Computed values

[r2SCAN+rVV10//rev-vdW-DF2] the reaction MoCp2* → Mo(Cp)* + (Cp)* on Si-terminated Mo5Si3(110) (remark: the same calculation in rev-vdW-DF2 missed its lab check; the barrier may be far too high, as the path may not begin at the reactant's lowest pose; the saddle is mainly another motion than the bond's breaking): forward barrier Ea,fwd, referenced to the adsorbed reactant = 1.12 eV
[transition-state theory on PBEsol with r2SCAN+rVV10's prefactor] individual Ni atom on the (110) surface of Cu (remark: the same calculation in r2SCAN+rVV10 missed its lab check on barriers; the prefactor is assumed, and may be tenfold off): exchange rate per path with a surface atom at 25 °C = 2.2e+06 s⁻¹, exchange rate per path with a surface atom at 100 °C = 3.7e+07 s⁻¹, exchange rate per path with a surface atom at 250 °C = 9.1e+08 s⁻¹, exchange rate per path with a surface atom at 400 °C = 5.4e+09 s⁻¹
[DFT (LDA)] Lu-doped layered hexagonal GaN (33.3% of cation sites, layers held flat), in-plane lattice fixed to that of wurtzite (0001) at +2% biaxial strain, one Ga₃₂Lu₁₆N₄₈ special quasirandom structure (remark: not checked against measurements): a-axis lattice constant = 3.394 angstrom, cell length c = 4.773 angstrom
[hybrid DFT (HSE06)] monoclinic hafnium dioxide, (Vac_{Hf} + W_{Hf}) complex, charge -1, spin 1/2, about C1 symmetry, nucleus: Hf with 7 O at 2.05 to 2.26 Å, 3.63 Å from the atom with the most spin (remark: this charge is never the stable one; the isotropic part lacks core polarization): ¹⁷⁷Hf isotropic hyperfine parameter a_iso = -1.63 MHz, ¹⁷⁷Hf anisotropic hyperfine parameter b (A∥ = a + 2b) = 0.09 MHz
[RPBE ΔSCF on r2SCAN+rVV10 geometries] bare Ru(0001) slab, C atom (in C4H9S; bonded to 2 H and 2 C; one of 2 alike) of reacted BuSH (split into C4H9S (on Ru) and H (on Ru)), 0.99 nm⁻² coverage (remark: not checked against measurements; other products may be lower): core-level C 1s binding-energy shift (relative to C bonded to 2 H and 2 C in gaseous BuSH, the lower in binding energy of 2 such, after adding the adsorbate-free surface's work function) = -1.25 eV
[LAK with a full core hole on r2SCAN geometries] indium gallium oxide (amorphous, 1 In per 5 Ga), O atom (of a hydroxyl; neighbours Ga at 2.00 Å (which has 5 O), In at 2.23 Å (6 O), Ga at 2.26 Å (6 O); H at 0.981 Å; 0.98 Å from the defect) at interstitial H (charge +1; as a hydroxyl; nearest metals Ga at 2.4 Å, Ga at 2.6 Å, Ga at 2.7 Å, In at 2.8 Å and In at 2.9 Å), smeared by 1 eV, energy axis anchored to the peak position measured for ZnO (remark: not checked against measurements; a learned potential made the glass): σ_peak (O K-edge absorption, 1st of 2 peaks) = 1.17 Mb, O K-edge XANES peak height (absolute cross section, 2nd of 2 peaks) = 1.26 Mb
[HISS] ordered Hf₀.₅Zr₀.₅O₂ (Pc, monoclinic), (Vac_{O} + Sc_{Hf}) complex, O site, 2 Hf + 1 Zr neighbours at a mean 2.11 Å, net moment 0 μB at charge +1 and 1 μB at charge 0 (remark: such values missed their lab check): vertical emission energy for radiative electron capture at charge state +1 = 0.59 eV, vertical electron photoionization energy of the defect in charge state 0 = 2.99 eV
[ωB97X-D3(BJ)] entrance-channel complex of the gas-phase Al(C₂H₅)₂Cl + Zn(C₂H₅)₂ → Al(C₂H₅)₃ + Zn(C₂H₅)Cl exchange reaction, S = 0: S − S(separated reactants) at 298 K and 1 bar = -194.8 J/(mol K), additional inter-reactant Al–Zn bond distance = 2.47 angstrom, MBO(Al–Zn) for the additional bond between reactants 1 and 2 = 0.16, additional inter-reactant C–Zn bond distance = 2.25 angstrom, MBO(C–Zn) for the additional bond between reactants 1 and 2 = 0.35, Hirshfeld fragment charge (first reactant) = -0.17 e
[DFT (LDA)] an α-In2Se3-type monolayer of In2S2Se (S-In-S-In-Se from the bottom), the polar form is the one with its fourfold metal below, in a form that is polar, but stacked as AbBaC, on the polar form's lattice (remark: not checked against measurements): total energy referenced to the polar state = 8.27 meV per 5-atom cell
[PBEsol ΔSCF on HSE06 geometries] Al₂O₃/4H-SiC(0001) interface, O atom (bonded to 3 Al at 1.81 to 1.96 Å; 4.8 Å from the defect's centre; 4.0 Å into the amorphous Al2O3 from the interface at the C face (000-1) of 4H-SiC) at an O vacancy (charge 0; 1.8 Å into the amorphous Al2O3 from the interface at the C face (000-1) of 4H-SiC) in a stack (remark: atoms' shifts narrowly missed their lab check; one small model of the interface): O 1s XPS peak shift toward higher binding energy from the average position inside the amorphous Al₂O₃ before the defect is introduced = -0.01 eV, initial-state term of the O 1s XPS chemical shift, measured from the mean peak position within the amorphous Al₂O₃ layer of the model without the defect = 0.31 eV, O 1s final-state shift, referenced to the mean peak position in the interior of the pristine amorphous Al₂O₃ = -0.32 eV
[HSE06 on r2SCAN geometries] α-Ga2O3 (R-3c) with Sb on 6.25% of the Ga sites (2.6×10²¹ cm⁻³), periodic array of neutral dopants, at the undoped r2SCAN lattice, no spin-orbit coupling (remark: not checked against measurements): valence-band shift ΔEv relative to the undoped crystal, aligned at the host cores = -0.050 eV, band-unfolding weight of the VBM state = 94 %, fraction of the valence band edge state on antimony = 0.7 %
[PBEsol at r2SCAN's lattice] monoclinic gallia, (N_{O} + Mg_{Ga}) complex, charge +3, at a 6-fold site of Ga and a 3-fold site of O, C1 symmetry, local vibrational mode: the 2nd highest of 2, an asymmetric O-N-O stretch (remark: its lab check passed, but had no case like this): harmonic vibrational frequency = 981 1/cm
[r2SCAN-D4//ωB97X-D3(BJ)] gas-phase dissociative ionization e⁻ + Hf(iPr)(NMe2)3 → Hf(iPr)(NMe2)2 + NMe2⁺ (rearranged) + 2 e⁻ (remark: not checked against measurements): thermochemical threshold at 0 K = 9.98 eV
[DFT (r2SCAN)] Zn2SnO4 (P4122) with Cl on 1.56% of the O sites (7.7×10²⁰ cm⁻³), periodic array of neutral dopants, site beside 3 Zn and 1 Sn, at the undoped r2SCAN lattice, no spin-orbit coupling (remark: not checked against measurements): penetration of the Fermi level into the conduction band = 0.961 eV
[PBEsol on HSE06 geometries] GaN (gallium(III) nitride), point defect Re_{Ga}, charge +1, spin 1/2, about Cs symmetry, nucleus: N with 1 Re at 1.93 Å and 3 Ga at 1.98 to 2.00 Å, 1.93 Å from the atom with the most spin, mean of 2 alike (remark: the sign means little, as η is near 1): ¹⁴N nuclear quadrupole coupling constant = 0.32 MHz
[PBEsol ΔSCF on HSE06+D3(BJ) geometries] a-HfO₂-coated WS₂ monolayer, Hf atom (bonded to 5 O at 1.99 to 2.18 Å and 1 Hf at 3.56 Å; 2.0 Å from the defect's centre; 5.1 Å into the amorphous HfO2 from the interface) at an O vacancy (charge +1; spin moment 1 μB; 3.2 Å into the amorphous HfO2 from the interface) in a stack (remark: atoms' shifts narrowly missed their lab check; one small model of the interface; the frozen core made Hf's shifts 21% too large in test molecules): Hf 4f ΔBE, initial-state part (with defect minus without, same atom) = 0.49 eV, screening part of the defect-induced Hf 4f core-level shift (same atom, with vs. without the defect) = -0.28 eV
[r2SCAN-D4//ωB97X-D3(BJ)] product complex of the gas-phase reaction Ru(EtCp)(dmpd) + SiH(NH2)3 → RuH(EtCp) + Si(NH2)3(CH(C(CH2)(CH3))2), singlet; second reactant: a molecular model of a hydride on nitride; surface modeled: silicon nitride; dmpd: 2,4-dimethylpentadienyl (remark: not checked against measurements): relative enthalpy at 298 K (vs. separated reactants) = -1.0 kJ/mol
[DFT (r2SCAN)] Rh at the Σ13 (431)[1̄11] STGB in bcc Mo, Mo-site substitution at the loosest site, GB area per solute 1.01 nm² (remark: this method missed its lab check): segregation energy relative to a substitutional site in bulk Mo (negative = favorable segregation) = -0.38 eV
[HSE06 ΔSCF] HfO₂/SiO₂/Si₀.₇₅Ge₀.₂₅(001) (channel strained to Si), O atom (bonded to 2 Si at 1.62 to 1.64 Å with an angle of 131°; 4.7 Å from the defect's centre; 0.9 Å into the amorphous SiO2 from the Si0.75Ge0.25/SiO2 interface at the channel's upper face) at a Si vacancy with added 4 H (charge 0; 3.0 Å into the Si0.75Ge0.25 from the Si0.75Ge0.25/SiO2 interface at the channel's upper face) in a stack (remark: atoms' shifts narrowly missed their lab check; one small model of the interface; the alloy is an ordered stand-in): change in the same atom's O 1s binding energy on introducing the defect = 0.04 eV
[DFT (r2SCAN)] monoclinic (P21/c) ZrO2 with Nd on 6.25% of the cation sites and compensating vacancies on 1.56% of the O sites, clamped to the polar phase's (111) plane at +2% biaxial strain, in its own lowest orientation, one quasi-random Zr30Nd2O63 cell (remark: not checked against measurements): direction-averaged clamped-strain static permittivity = 22.2, static κ normal to the film at fixed strain, with the long axis about 55° and the 2-fold axis about 55° off the film normal and the normal in the obtuse angle = 22.5, orientationally averaged ε∞ = 4.95, lowest principal low-frequency permittivity at constant strain, electronic plus ionic = 18.9, intermediate principal low-frequency dielectric constant at constant strain, ionic plus electronic = 23.0, largest principal static dielectric constant at fixed strain = 24.5
[r2SCAN on HSE06 geometries] zinc-blende Si₀.₅Ge₀.₅, (Vac_{Si} + Vac_{Ge}) complex, an ordered alloy, charge +1, spin 1/2, about Cs symmetry, nucleus: Si with 4 Ge at 2.40 Å, 11.8 Å from the atom with the most spin: Voronoi spin population of the atom = 0.010 electrons
[optB88-vdW//rev-vdW-DF2] SiH3Cl adsorbed on Si-terminated PtSi(011) (axes b < a < c) precovered with 3.8 CH2CHCH2 per nm², 1.58 nm² cell (remark: the same calculation in rev-vdW-DF2 missed its lab check on clean surfaces): E_ads (negative if bound) = -0.48 eV, adsorption energy relative to that on the clean surface (positive = destabilized) = -0.08 eV
[r2SCAN+rVV10] adjacent substitutional iron (on the tungsten site) and oxygen (on the selenium site) in free-standing monolayer 2H-WSe₂ (remark: such values missed their lab check): (2-/-) charge transition level above the VBM = 2.03 eV, (2-/-) charge transition level below the CBM = -0.33 eV, ε(-1/-2) vs. vacuum = -3.31 eV
[rev-vdW-DF2 on r2SCAN+rVV10 geometries] amorphous In₂O₃ network, one He atom, most stable location in one simulation box, center-to-nearest-atom distance in undisturbed glass: 2.41 Å, shortest contact: He···O 2.50 Å (remark: not checked against measurements; a learned potential made the glass): insertion energy (from the gas phase, negative when bound) = 0.25 eV